N_O in a-InGaZnO4 (cooling rate 3 K/ps), site-averaged value by HSE06 (relaxed in HSE06) (remark: a learned potential made the glass; not checked against measurements, and a related check on crystals missed; the RPA puts such levels lower in energy) -> (+/−) defect level below the bottom of the conduction band 0.97 eV